{"compound": "intermetallic MgAu3", "space_group": "P63/mmc", "method": "r2SCAN", "per-atom electron population of the occupied Au(5d) states": 9.8, "band center ε_5d − EF of occupied Au states [eV]": -4.69}
{"compound": "MgO", "space_group": "P3m1", "method": "r2SCAN", "per-atom electron population of the occupied O(2p) states": 5.5, "O 2p-band center vs. VBM (occupied states) [eV]": -1.16}
{"compound": "full-Heusler Pd2MnSb", "method": "r2SCAN", "per-atom electron population of the occupied Sb(5p) states": 3.7, "band center ε_5p − EF of occupied Sb states [eV]": -4.34}
{"compound": "Ba6Bi2Te3O18", "space_group": "Immm", "method": "r2SCAN", "per-atom electron population of the occupied Te(5s) states": 0.7, "Te 5s-band center vs. VBM (occupied states) [eV]": -9.50, "per-atom electron population of the occupied Te(5p) states": 1.3, "Te 5p-band center vs. VBM (occupied states) [eV]": -5.44, "per-atom electron population of the occupied O(2p) states": 5.2, "O 2p-band center vs. VBM (occupied states) [eV]": -2.52}
{"compound": "TiCoC (titanium cobalt carbide)", "space_group": "P-62m", "method": "r2SCAN", "per-atom electron population of the occupied Ti(3d) states": 2.9, "band center ε_3d − EF of occupied Ti states [eV]": -3.16, "per-atom electron population of the occupied Co(3d) states": 7.7, "band center ε_3d − EF of occupied Co states [eV]": -2.71, "per-atom electron population of the occupied C(2p) states": 3.5, "band center ε_2p − EF of occupied C states [eV]": -4.68}
{"compound": "RbTl2In3Cl6 (rubidium thallium indium chloride)", "space_group": "C2/m", "method": "r²SCAN+rVV10", "per-atom electron population of the occupied Rb(4p) states": 6.0, "Rb 4p-band center vs. VBM (occupied states) [eV]": -10.19, "per-atom electron population of the occupied Tl(6s) states": 1.9, "Tl 6s-band center vs. VBM (occupied states) [eV]": -4.04, "per-atom electron population of the occupied Tl(6p) states": 0.8, "per-atom electron population of the occupied In(5s) states": 1.9}
{"compound": "Ba2CdAs2 (barium cadmium arsenide)", "space_group": "Cmc21", "method": "r²SCAN+rVV10", "per-atom electron population of the occupied Ba(5p) states": 6.0, "Ba 5p-band center vs. VBM (occupied states) [eV]": -13.18, "per-atom electron population of the occupied Cd(4d) states": 10, "Cd 4d-band center vs. VBM (occupied states) [eV]": -8.54, "per-atom electron population of the occupied As(4s) states": 1.8, "As 4s-band center vs. VBM (occupied states) [eV]": -9.55}
{"compound": "Cs3Sn2Cl7 (cesium tin chloride)", "space_group": "I4/mmm", "method": "r²SCAN+rVV10", "per-atom electron population of the occupied Cs(5p) states": 6.0, "Cs 5p-band center vs. VBM (occupied states) [eV]": -9.06, "per-atom electron population of the occupied Sn(5s) states": 1.9, "Sn 5s-band center vs. VBM (occupied states) [eV]": -5.82, "per-atom electron population of the occupied Sn(5p) states": 1.4, "per-atom electron population of the occupied Cl(3p) states": 5.6}
{"compound": "Ce3FeInS7 (cerium iron indium sulfide)", "space_group": "P63", "method": "r2SCAN", "per-atom electron population of the occupied Ce(5d) states": 1.7, "per-atom electron population of the occupied Ce(4f) states": 1.2, "Ce 4f-band center vs. VBM (occupied states) [eV]": -0.37, "per-atom electron population of the occupied Fe(3d) states": 6.4, "Fe 3d-band center vs. VBM (occupied states) [eV]": -3.49, "per-atom electron population of the occupied In(5s) states": 0.9}
{"compound": "SrZn2AlGe (strontium zinc aluminum germanide)", "space_group": "Imm2", "method": "r2SCAN", "per-atom electron population of the occupied Ge(4p) states": 3.8, "band center ε_4p − EF of occupied Ge states [eV]": -2.97}
{"compound": "NH4Y(SO4)2·H2O", "space_group": "P21/c", "method": "r2SCAN", "per-atom electron population of the occupied N(2p) states": 4.2, "N 2p-band center vs. VBM (occupied states) [eV]": -6.72, "per-atom electron population of the occupied H(1s) states": 0.4, "H 1s-band center vs. VBM (occupied states) [eV]": -6.91, "per-atom electron population of the occupied Y(4d) states": 1.1, "Y 4d-band center vs. VBM (occupied states) [eV]": -3.98}
{"compound": "La5Sn2NTe", "space_group": "P4/mmm", "method": "r²SCAN+rVV10", "per-atom electron population of the occupied Te(5p) states": 4.5, "band center ε_5p − EF of occupied Te states [eV]": -3.69}
{"compound": "Ca2NiIr4P3 (calcium nickel iridium phosphide)", "space_group": "P-4m2", "method": "r2SCAN", "per-atom electron population of the occupied Ni(3d) states": 8.8, "band center ε_3d − EF of occupied Ni states [eV]": -2.23, "per-atom electron population of the occupied Ir(5d) states": 8.1, "band center ε_5d − EF of occupied Ir states [eV]": -3.52, "per-atom electron population of the occupied P(3p) states": 3.7, "band center ε_3p − EF of occupied P states [eV]": -5.33}
{"compound": "intermetallic Ca2ZnSn", "space_group": "Fm-3m", "method": "r2SCAN", "per-atom electron population of the occupied Zn(3d) states": 10, "band center ε_3d − EF of occupied Zn states [eV]": -7.62, "per-atom electron population of the occupied Sn(5s) states": 1.7, "band center ε_5s − EF of occupied Sn states [eV]": -7.43, "per-atom electron population of the occupied Sn(5p) states": 4.3, "band center ε_5p − EF of occupied Sn states [eV]": -1.95}
{"compound": "intermetallic Mg6Rh5", "space_group": "Immm", "method": "r2SCAN", "per-atom electron population of the occupied Rh(4d) states": 8.9, "band center ε_4d − EF of occupied Rh states [eV]": -1.75}
{"compound": "intermetallic Ti5WIn2", "space_group": "I4/mmm", "method": "r2SCAN", "per-atom electron population of the occupied In(5p) states": 2.6, "band center ε_5p − EF of occupied In states [eV]": -2.67}